DFT results

| Formula | Symmetry | Case | Theory | Remark | Result |
|---|---|---|---|---|---|
| trigonal PdTeSe | P3m1 | - | PET-OMAD-S (machine-learned potential) | - | E_f -0.33 eV/atom |
| trigonal InGaSe2 | P3m1 | 2D form, 1 monolayer | r2SCAN+D3(BJ) | doubtful | VBM depth below vacuum 6.35 eV |
| rhombohedral Al2NP(11-20) surface | R3m | 7.0 Å thick | HSE | - | VBM depth below vacuum 5.79 eV |
| V2F3Br3 | - | sheet | r²SCAN | - | maximum atom-resolved spin moment 1.651 μ_B |
| tetragonal Ga2AlP3(100) surface | I-4m2 | 5.8 Å thick | GGA-PBEsol | - | electron affinity 5.16 eV |
| monoclinic Ag5HgSn2 | Pm | In on the Sn site (site 1 of 2), site fraction 1/8 | PET-MAD-S 1.6 (machine-learned potential) | - | ΔE_sub -0.33 eV |
| hawleyite (CdS) | - | (110) surface, 6.2 Å thick | GGA-PBEsol | - | surface energy γ 0.46 J/m^2 |
| hexagonal close-packed Ir(11-20) surface | - | 8.3 Å thick | LDA | - | electronic DOS in a window of about ±0.2 eV centered on the Fermi energy 1.218 states/eV per atom |